Calculated properties

Q: What does optB88-vdW give for SrCaTi2O6 (I-42m) (remark: doubtful)?
A: The average electron effective mass is 0.85 m_0.

Task: estimate the DFT (PBEsol) result for ordered Ga0.75Al0.25N (P3m1) ((10-10) in-plane biaxial strain of +0.5%).
Answer: average electron effective mass 0.20 m_0

Task: estimate the DFT (PBE) result for β-Si3N4 (P6_3/m) (uniaxial strain ∥ [0001]: -1.6%) (remark: doubtful).
Answer: average electron effective mass 0.87 m_0
Experimentally, Si3N4 (amorphous) has an electron mass of 0.5 m_e (film, approximate value).

Task: estimate the DFT (PBE) result for Cs2CuAsBr6 (Fm-3m) (remark: doubtful: the gap is so narrow that the bands may be inverted).
Answer: average electron effective mass 0.25 m_0

Task: estimate the r2SCAN meta-GGA result for Pb7S6Se (C2/m) (+2% uniaxial strain along [001]) (remark: doubtful).
Answer: average electron effective mass 0.17 m_0

Task: estimate the rev-vdW-DF2 result for HSe (P4_12_12).
Answer: average electron effective mass 0.61 m_0

Task: estimate the DFT-LDA result for a two-dimensional (2D) nanosheet of BiSbI6.
Answer: average electron effective mass 0.47 m_0

Task: estimate the DFT (PBE) result for BaSr2Ti2SnO9 (P3m1) ((11-20) in-plane biaxial strain of +3%) (remark: doubtful).
Answer: average electron effective mass 1.42 m_0

Q: What does WC give for cubic CsSnBr3 (uniaxial strain ∥ [110]: +1%)?
A: The average electron effective mass is 0.13 m_0.

Q: What does WC give for Cu2InAlO4 (P-3m1)?
A: The average electron effective mass is 0.48 m_0.

Q: What does DFT (PBE) give for Mg2YVO6 (Cc) (remark: doubtful)?
A: The average electron effective mass is 5.82 m_0.

Q: What does PBE+D3(BJ) give for ordered SnS1.5Se0.5 (Cm) ((100) in-plane biaxial strain of +2.4%) (remark: doubtful)?
A: The average electron effective mass is 0.35 m_0.

Task: estimate the r2SCAN meta-GGA result for cubic CsPbBr3 (Pm-3m) (uniaxial strain ∥ [111]: -1.6%) (remark: doubtful: the result may have an error that comes from the set-up or the analysis).
Answer: average electron effective mass 0.23 m_0

Q: What does DFT (PBEsol) give for GeTiO4 (P312)?
A: The average electron effective mass is 1.82 m_0.

Q: What does DFT (PBE) give for CaPbTi2O6 (P4mm) (at 2.5 GPa) (remark: doubtful)?
A: The average electron effective mass is 0.74 m_0.

Q: What does DFT (PBE) give for RuIn3 (P4_2/mnm) (remark: doubtful: the gap is so narrow that the bands may be inverted)?
A: The average electron effective mass is 0.72 m_0.

Task: estimate the r2SCAN meta-GGA result for ordered Ge0.5Si0.5N (P3m1).
Answer: average electron effective mass 0.51 m_0

Q: What does PW91 give for LiBS2 (R3m)?
A: The average electron effective mass is 0.49 m_0.

Task: estimate the DFT (PBEsol) result for MgZn2Se3 (Pmm2).
Answer: average electron effective mass 0.12 m_0

Task: estimate the DFT (PBEsol) result for Ba3TiO5 (I4/mcm) (16 GPa) (remark: doubtful).
Answer: average electron effective mass 1.20 m_0

Q: What does r²SCAN+D3(BJ) give for Ga4Al2P3As3 (P3m1) (uniaxial strain ∥ [11-20]: +1%)?
A: The average electron effective mass is 0.15 m_0.

Task: estimate the DFT (PBE) result for TiSi2O6 (C2) (remark: doubtful).
Answer: average electron effective mass 4.66 m_0

Q: What does r2SCAN meta-GGA give for CaHf2O5 (Cmcm)?
A: The average electron effective mass is 0.80 m_0.

Task: estimate the DFT (PBEsol) result for NaNbSe2 (P6_3/mmc) ((0001) in-plane biaxial strain of -1.2%).
Answer: average electron effective mass 0.47 m_0

Task: estimate the DFT (PBEsol) result for BaTiS3 (P3m1).
Answer: average electron effective mass 0.79 m_0

Task: estimate the DFT-LDA result for Sb3AsSe3 (R3m) (remark: doubtful).
Answer: average electron effective mass 0.80 m_0

Task: estimate the DFT (PBEsol) result for HfGeO4 (I41/a) (at 20 GPa).
Answer: average electron effective mass 0.78 m_0

Task: estimate the DFT (PBEsol) result for ordered Mg0.5Zn0.5SnO3 (Cm).
Answer: average electron effective mass 0.24 m_0

Task: estimate the DFT-LDA result for ordered Sn0.25Ge0.25Si0.5O2 (Pmmm) (uniaxial strain ∥ [010]: +0.8%).
Answer: average electron effective mass 0.29 m_0

Task: estimate the DFT (PBEsol) result for ordered Cd0.5Zn0.5S0.75Se0.25 (P3m1).
Answer: average electron effective mass 0.12 m_0

Q: What does DFT (PBE) give for ordered Ba0.5Sr0.5TiO3 (Fm-3m) (-4.5% strain along the [111] axis, no transverse cell relaxation)?
A: The average electron effective mass is 0.52 m_0.

Task: estimate the DFT (PBEsol) result for Ca3P2 (P-3m1) (uniaxial strain ∥ [11-20]: -2%).
Answer: average electron effective mass 0.69 m_0